Compound	Symmetry	Case	experiment	Theory	Result
orthorhombic Ba2CdS3	Pnma	-	-	r²SCAN+rVV10	ρ_calc 4.80 g/cm³; signed distance to the hull of all other phases (positive above) -28 meV/atom; energy of cohesion 4.44 eV/atom
CuZn2InSe4	I-4	-	-	r²SCAN	ρ_calc 5.49 g/cm³; signed distance to the hull of all other phases (positive above) 5 meV/atom; energy of cohesion 3.12 eV/atom
tetragonal Sc2Ni2Sn	P4/mbm	-	-	r²SCAN	ρ_calc 6.44 g/cm³; signed distance to the hull of all other phases (positive above) 12 meV/atom; energy of cohesion 4.72 eV/atom; Fermi-level density of states 0.70 per eV per atom
orthorhombic MgZn2Te3	Imm2	-	-	r²SCAN	ρ_calc 4.92 g/cm³; signed distance to the hull of all other phases (positive above) 14 meV/atom; energy of cohesion 2.63 eV/atom
trigonal ordered Zr0.5Ti1.5InN	P3m1	-	-	r²SCANh	ρ_calc 6.81 g/cm³; signed distance to the hull of all other phases (positive above) 20 meV/atom
orthorhombic Gd3AlO6	Cmc2_1	-	-	r²SCAN	ρ_calc 7.25 g/cm³; signed distance to the hull of all other phases (positive above) 12 meV/atom; energy of cohesion 6.90 eV/atom
cubic ordered Ge0.125Si0.875	I2_13	-	-	r²SCAN	ρ_calc 2.74 g/cm³; signed distance to the hull of all other phases (positive above) 3 meV/atom; energy of cohesion 4.57 eV/atom
orthorhombic BaCu2Se2	Pnma	-	-	r²SCAN	ρ_calc 6.47 g/cm³; signed distance to the hull of all other phases (positive above) 1 meV/atom; energy of cohesion 4.03 eV/atom
cubic Co3Ga	Fm-3m	-	-	r²SCAN	ρ_calc 8.96 g/cm³; signed distance to the hull of all other phases (positive above) 11 meV/atom; energy of cohesion 4.34 eV/atom; Fermi-level density of states 0.76 per eV per atom
Zr3Sb	Pm-3n	-	-	r²SCAN+rVV10	ρ_calc 7.51 g/cm³; energy of cohesion 5.68 eV/atom; Fermi-level density of states 1.28 per eV per atom
hexagonal Sc6CdTe2	P-62m	-	-	r²SCAN+rVV10	ρ_calc 5.16 g/cm³; signed distance to the hull of all other phases (positive above) 47 meV/atom; energy of cohesion 4.18 eV/atom; Fermi-level density of states 0.99 per eV per atom
rhombohedral Fe3Co2Ga3	R3m	-	-	r²SCAN	ρ_calc 8.48 g/cm³; signed distance to the hull of all other phases (positive above) 120 meV/atom; energy of cohesion 4.06 eV/atom; Fermi-level density of states 0.52 per eV per atom
cubic BaSnO3	Pm-3m	-	density = 7.24 g/cm³	r²SCAN	ρ_calc 7.15 g/cm³; signed distance to the hull of all other phases (positive above) -35 meV/atom; energy of cohesion 5.20 eV/atom
chalcopyrite ZnSnAs2	I-42d	-	density = 5.53 g/cm³ (chalcopyrite, pycnometric)	r²SCAN+rVV10	ρ_calc 5.55 g/cm³; energy of cohesion 3.07 eV/atom
orthorhombic In2Ti2O7	Pnma	without spin polarization	-	r²SCAN	ρ_calc 5.90 g/cm³; energy of cohesion 5.68 eV/atom
monoclinic Sc5SbTe5	C2/m	-	-	r²SCAN	ρ_calc 5.42 g/cm³; signed distance to the hull of all other phases (positive above) 28 meV/atom; energy of cohesion 4.45 eV/atom; Fermi-level density of states 0.42 per eV per atom